Task: estimate the r2SCAN result for NaMoO3 in Pnma.
Answer: G-modulus 96 GPa and Young's modulus E 234 GPa

Task: estimate the HSE06+D3 result for Bi₇Cu₈Ga(P₂Se₆)₈ in C2, No. 5.
Answer: volume per atom 23 Å³/atom

Task: estimate the r2SCAN result for RbNa₂ in Fd3̄m, No. 227.
Answer: magnetic moment per atom 0.0 μB per atom

Q: What does r2SCAN give for CoNi₃ in P3̄m1, No. 164?
A: The magnetic moment per atom is 1.0 μB per atom.
When Co0.25Ni0.75 (alloy, Fm-3m) is measured, the saturation moment per atom is 0.89 μB.

Q: What does r2SCAN give for Sr2Zn2SnSi in Pmmn?
A: The formation energy from the elements is -0.6 eV atom⁻¹.

Q: What does r2SCAN+rVV10 give for CaLaAlGeTe₂ in R3̄m, No. 166?
A: The density is 4.89 g/cm3 and the crystal binding energy relative to isolated atoms is 4.40 eV atom⁻¹.

Task: estimate the r2SCAN+rVV10 result for SO₂F₂ in Fmm2, No. 42.
Answer: energy gain upon hole self-trapping 0.66 eV and single-particle level of the hole polaron measured from the VBM 1.61 eV

Task: estimate the r2SCAN+U result for Ca7Fe8BTe8O48 in P1 (remark: the magnetic order is undecided).
Answer: maximum atomic magnetic moment μ_max 3.99 μ_B, J_s 0.42 T and energy of the lowest non-ferromagnetic order relative to the ferromagnetic state 1 meV per magnetic atom